Simulation summary

monoclinic YSc4N5 [C2/m], +1% biaxial strain in the (001) plane / PET-OMat-S (machine-learned potential) / energy relative to the unstrained cell: 2.932 meV/atom / mean in-plane stress, positive in tension: 3.817 GPa
monoclinic Mg2ZnO3 [C2/m], +0.75% biaxial strain in the (001) plane / MACE-MPA-0 (machine-learned potential) / energy relative to the unstrained cell: 1.130 meV/atom / mean in-plane stress, positive in tension: 2.435 GPa
cubic NiAs2 [Fm-3m], +1% uniaxial strain along [110] / MACE-MPA-0 (machine-learned potential) / energy relative to the unstrained cell: 0.248 meV/atom / uniaxial stress, positive in tension: 0.461 GPa
hexagonal WN [P6_3mc], -2.4% biaxial strain in the (10-10) plane / PET-OMat-S (machine-learned potential) / energy relative to the unstrained cell: 18.95 meV/atom / mean in-plane stress, positive in tension: -9.271 GPa
tetragonal Ru5Cu2Al7 [P4/mmm], +2.4% biaxial strain in the (001) plane / PET-OMat-S (machine-learned potential) / energy relative to the unstrained cell: 14.00 meV/atom / mean in-plane stress, positive in tension: 6.862 GPa
In2PbP2 [Cmcm], +1.6% uniaxial strain along [100], other dimensions held / PET-OMat-S (machine-learned potential) / energy relative to the unstrained cell: 1.947 meV/atom / uniaxial stress, positive in tension: 1.466 GPa
orthorhombic Ag3Cu3In2 [Pmm2], +1% uniaxial strain along [100] / PET-OMat-S (machine-learned potential) (remark: doubtful: it relaxed to a cell whose proportions differ from the given one's by over 8%) / energy relative to the unstrained cell: 0.289 meV/atom / uniaxial stress, positive in tension: 0.468 GPa
orthorhombic Ba2Pt5Pd5 [Cmmm], -0.75% biaxial strain in the (001) plane / PET-OMat-S (machine-learned potential) / energy relative to the unstrained cell: 1.269 meV/atom / mean in-plane stress, positive in tension: -1.379 GPa